HSE06 hybrid DFT gives Zn5AuCu2 intermetallic (space group I4/mmm, No. 139) a density of states N(E) averaged over approximately EF ± 0.2 eV of 0.227 states/eV per atom. r2SCAN meta-GGA gives ZrCoGe2 (zirconium cobalt germanide) (space group P4/nmm, No. 129) a density of states N(E) averaged over approximately EF ± 0.2 eV of 0.444 states/eV per atom. DFT-LDA predicts that Ga2InN2Sb (space group Cm, No. 8) has a density of states N(E) averaged over approximately EF ± 0.2 eV of 0.247 states/eV per atom. HSE06 hybrid DFT gives B20 nickel monosilicide (uniaxially strained by -2.4% along [001]) a density of states N(E) averaged over approximately EF ± 0.2 eV of 0.183 states/eV per atom, an E_strain of -0.863 meV atom⁻¹ and a uniaxial tensile stress (negative in compression) of 0.179 GPa. r2SCAN+rVV10 predicts that Ni5BiTe2 (nickel bismuth telluride) (space group I4/mmm, No. 139) has a density of states N(E) averaged over approximately EF ± 0.2 eV of 0.678 states/eV per atom. r2SCAN-L predicts that NbAg3 (space group P4/nmm) has a density of states N(E) averaged over approximately EF ± 0.2 eV of 0.577 states/eV per atom. r2SCAN meta-GGA predicts that IrPt2Ag intermetallic (space group Pmmm, No. 47) has a density of states N(E) averaged over approximately EF ± 0.2 eV of 1.120 states/eV per atom, an average vF of 2.883 10⁵ m/s, a G_Hill of 79.62 GPa, a Young's modulus E in the Hill approximation of 214.4 GPa, a Poisson's ratio from the Hill-averaged bulk and shear moduli of 0.347 and a polycrystalline longitudinal sound velocity of 4.276 km s⁻¹. DFT (PBEsol) predicts that Re2CoGa intermetallic (space group F-43m, No. 216) (lattice fixed to that of Mn2CoGa) has a density of states N(E) averaged over approximately EF ± 0.2 eV of 0.608 states/eV per atom, an average vF of 3.070 10⁵ m/s, a spin polarisation near the Fermi level of 4.87 % and a maximum local spin moment of 1.032 μB.